optB88-vdW run on Hf4AlC2Te in P-6m2 finished: electronic DOS in a window of about ±0.2 eV centered on the Fermi energy = 0.207 states/eV per atom
r2SCAN meta-GGA run on Mg3Sc5MnSi6 in C2/m, far pair finished: electronic DOS in a window of about ±0.4 eV centered on the Fermi energy = 0.384 states/eV per atom, spin polarization near the Fermi level = 8.16 %, net magnetic moment of the simulation cell (spin only) = 7.641 μ_B, maximum local spin moment = 4.052 μ_B, pair binding energy (negative = bound) = -0.194 eV
HISS run on Zr3RhNi2Ga3 (10-10) surface in P-62m, #189, 17.9 Å film (remark: doubtful: it includes the strain energy of another functional's geometry) finished: E_surf = 2.41 J/m²
HSE06 hybrid DFT run on Sc2RuBi (110) surface in P4/mmm, #123, 9.2 Å film finished: E_vac − E_F = 4.05 eV
r2SCAN+rVV10 run on Ta10W8CoRu in I4/mmm, #139 finished: E_f = -0.13 eV per atom
ωB97X run on KTl in Cmce, neutral K vacancy (next to 6 K and 4 Tl), 24-atom cell finished: net magnetic moment of the simulation cell (spin only) = 1 μ_B, maximum local spin moment = 0.069 μ_B
HSE06 hybrid DFT run on Ni5Si2 in Cccm, #66, neutral point defect V_Ni (13-fold site), 28-atom cell, Si-rich (remark: doubtful: it includes the strain energy of another functional's geometry) finished: formation energy E_f = 0.65 eV
r2SCAN+D3(BJ) run on Zr8CN2 (010) surface in C2/m, #12, 11.5 Å film finished: electronic DOS in a window of about ±0.2 eV centered on the Fermi energy = 0.778 states/eV per atom
DFT (PBEsol) run on CoAgAl2 (100) surface in I-4m2, #119, 7.3 Å film finished: calculated band gap E_g = 0.00 eV
DFT (PBEsol) run on ZrS2 in P63mc, #186, point defect Cl_S (site 1 of 2), 1 in 16 finished: calculated largest E_g near the Fermi energy = 0.684 eV, calculated HOMO-LUMO energy gap ΔE_HL = 0.000 eV; vs experiment: ZrS2 (P-3m1): band gap 1.68 eV (n-type)
ωB97X run on BaAlNbO5 in C2/c, #15 finished: calculated band gap E_g = 9.67 eV
r2SCAN meta-GGA run on TiTa2Mo6 (11-20) surface in P-31m, #162, 7.7 Å film finished: calculated band gap E_g = 0.00 eV